{"formula": "MoWTe4", "case": "2D sheet, -1.5% in-plane biaxial strain", "xc": "DFT (LDA)", "energy relative to the unstrained cell [meV/atom]": 6.081, "mean in-plane stress, positive in tension [N/m]": -1.864}
{"formula": "GaAlAs2", "sg": "Cm", "case": "(001) plane strained biaxially by +2%", "xc": "GFN1-xTB (tight binding)", "energy relative to the unstrained cell [meV/atom]": 5.346, "mean in-plane stress, positive in tension [GPa]": 1.813}